First-principles data

r²SCAN gives trigonal Sc$_{2}$Nb$_{4}$C$_{3}$N$_{3}$ [P-3m1, #164] a net spin moment of 0.00 μ_B/atom.

r2SCAN+rVV10 predicts that SiSF8 [R3] has a crystal density of 2.47 g cm⁻³, a formation energy with respect to competing phases of 66 meV atom⁻¹ and an atomization energy per atom of 4.01 eV/atom.

r²SCAN gives rhombohedral Ti$_{3}$B$_{4}$N [R-3m, #166] an elastic shear modulus of 214 GPa and an E-modulus of 506 GPa.

HSE gives rhombohedral MgNbO$_{3}$ [R3c, #161] a net spin moment of 0.20 μ_B/atom.

r2SCAN+U gives tetragonal Sr$_{2}$NbVO$_{6}$ [I4/m, #87] a computed E$_{g}$ of 0.53 eV.

r²SCAN predicts that the (011) facet of orthorhombic Hf$_{3}$CoRh$_{2}$Bi$_{3}$ [Pnma, #62] has a surface formation energy of 0.96 J/m².

r²SCAN gives Ni2Te [P63/mmc] an average volume per atom of 15.5 Å³/atom.

HSE gives triclinic Pr$_{2}$MoB$_{2}$O$_{9}$ [P-1, #2] a formation enthalpy of -2.83 eV/atom.

HSE predicts that tetragonal HgZnTe$_{2}$ [I-42d, #122] has a computed smallest valence-to-conduction band separation at the same k-point of 0.96 eV, a crystal density of 6.78 g cm⁻³ and a formation energy with respect to competing phases of 4 meV atom⁻¹.

r2SCAN+rVV10 predicts that the (411) surface of SiCF8 [P-43m] has a surface formation energy of 0.08 J/m².

r²SCAN predicts that CrRh3O6 [Pc] has an elastic shear modulus of 111 GPa and an E-modulus of 289 GPa.

r2SCAN+rVV10, from the optical spectrum gives rhombohedral Pr$_{4}$BiPdTe$_{3}$ [R3m, #160] a free-carrier plasma energy of 4.21 eV.

HSE gives Cs2Pd3HfTe6 [R-3m] a net spin moment of 0.00 μ_B/atom.

r2SCAN with the coupling to phonons gives trigonal Zn$_{4}$GaAl$_{7}$ [P3m1, #156] a linear specific heat coefficient at the r2SCAN level of 14.76 mJ/(mol K²).

r2SCAN+rVV10 predicts that the (10-11) surface of ternary skutterudite Ge3Ir2S3 [R-3] has a vacuum work function of 4.82 eV.

r2SCAN+rVV10 gives tetragonal Ba$_{4}$PdP$_{2}$ [I-42d, #122] a bulk modulus K of 34 GPa.